Computed values

[r2SCAN ΔSCF on r2SCAN+rVV10 geometries] (111) surface of TiN with a full oxygen overlayer where the next nitrogen layer would lie and hydrogen on every third oxygen atom, N atom (in C6H20N3Sn, which has no bond to the surface; bonded to 2 C and Sn) of reacted Sn(NMe2)4 (split into C6H20N3Sn (with H2 from the slab, with no bond to the surface) and C2H7N (with H from the slab, with no bond to the surface)), adsorbed at an areal density of 1.08/nm² (remark: not checked against measurements; an idealized termination; other products may be lower; the hole is probably overscreened in this small cell; a charge-transfer final state, so the main line may lie higher): core-level N 1s binding-energy shift (relative to N bonded to 2 C and Sn in gaseous Sn(NMe2)4, after adding the adsorbate-free surface's work function) = -1.16 eV, final-state (screening) part of the N 1s shift (relative to N bonded to 2 C and Sn in gaseous Sn(NMe2)4, after adding the adsorbate-free surface's work function) = -0.63 eV
[ωB97M-V/SMD//B3LYP-D4] aqueous oxidation of the Si-Si bond of SiH(SiH3)2-SiH3 (a cluster model of silicon) by peracetic acid with HF, 3 extra explicit H2O, preassociated etchant at 1 mol/L, concerted oxidation (remark: this method missed its lab check): Gibbs energy barrier at 25 °C (largest rise from the reactants or any minimum reached first) = 119.1 kJ/mol, log10 of the Eyring rate per bond in s⁻¹ (25 °C, 1 mol/L of preassociated etchant) = -8.1
[r2SCAN with semicore states] InGaZnO₄ in the amorphous state, O atom (bonded to 2 In and 1 Ga at 1.91 to 2.10 Å), sample 1, generated by quenching, no defect introduced (remark: such values missed their lab check; a learned potential made the glass): quadrupole coupling C_Q of ¹⁷O = 4.96 MHz
[DD-r2SCAN + one-dimensional multiphonon theory with HSE06 coupling] alpha-germanium, Bi-vacancy pair (Bi_Ge–v_Ge), total spin moment of 1 μB in the -2 charge state and 0 μB in the -3 charge state (remark: depends on the cell's size; other routes probably dominate; such values missed their lab check badly, and real capture can be far faster): direct multiphonon capture cross-section at 300 K (electron capture at charge -2) = 1.7e-17 cm²
[r2SCAN] Ru substituting for W at the (112)[1-10] symmetric tilt grain boundary in C11b WSi2, one solute atom per 0.82 nm² (remark: not checked against measurements): segregation energy from a substitutional site in bulk WSi2 (negative if bound) (most stable site) = -0.47 eV
[r2SCAN+rVV10//rev-vdW-DF2] surface reaction SiF₂I_ads → SiFI_ads + F_ads on C54-type TiSi₂(131) terminated by both Si and Ti atoms (axis convention a < b < c) (remark: not checked against measurements): reaction energy (each species adsorbed separately) = -0.67 eV
[r2SCAN-D4//ωB97X-D3(BJ)] dissociative electron attachment to gas-phase InF₂(NH₂) yielding InF(NH₂)⁻ + F (remark: not checked against measurements): thermochemical threshold energy at 0 K = 2.25 eV
[LDA] perovskite SrTiO₃ with 4 Sr replaced by Ca in a supercell of 8 formula units, single SQS, (111) film under 0% biaxial strain, space group P1, pseudocubic axes a ≤ b ≤ c (remark: not checked against measurements; the perovskite cell's tilts and polarity may come from its cation order; omits the quantum motion that keeps real SrTiO3 non-polar; includes local shifts around the defects): mean polar displacement of Ti along a = 0.000 Å, mean polar displacement of Ti along b = 0.013 Å, mean polar displacement of Ti along c = 0.129 Å
[ωB97M-V without VV10//ωB97X-D3(BJ)] gaseous GeH3(iBu), name: isobutylgermane: dipole moment = 0.85 D
[LAK on r2SCAN geometries] amorphous 3:1:1 indium-gallium-zinc oxide, O atom (bonded to 3 In and 1 Zn; 3.31 Å from the defect) at an O vacancy (charge 0; the missing O was bonded to 3 In and 1 Ga; nearest metals In at 1.7 Å, Ga at 1.7 Å, In at 2.6 Å, In at 2.8 Å and In at 3.5 Å) (remark: such values missed their lab check; a learned potential made the glass): quadrupole coupling C_Q of ¹⁷O = 2.47 MHz
[LAK on r2SCAN geometries] non-crystalline In-Ga oxide of metal composition In:Ga = 1:1, O atom (bonded to 1 In and 2 Ga; 3.42 Å from the defect) (the lower in coupling of 2 such) at interstitial H (charge +1; as a hydroxyl; nearest metals In at 2.6 Å, In at 2.7 Å, In at 2.7 Å, In at 3.0 Å and Ga at 3.0 Å) (remark: such values missed their lab check; a learned potential made the glass; includes a lasting rearrangement of the glass): quadrupole coupling C_Q of ¹⁷O = 4.11 MHz
[transition-state theory on ωB97M-V//r2SCAN+rVV10] amorphous HfO2 with 6.7 OH per nm², reaction O-H* + HfCl4 → O-HfCl3* + HCl at a full inhibitor layer of pyrrole (bound by pyrrole + OH* → C4H4N* + H2O; 3.3 per nm²), 1.19 nm² cell, gas at 10 Pa (remark: not checked against measurements; from a constrained structure, not a true saddle; one patch of a glass that a learned potential made; the true top may be higher; with estimated vibrations): log10 of the rate constant of the reaction from the adsorbed state in s⁻¹ (250 °C) = 3.4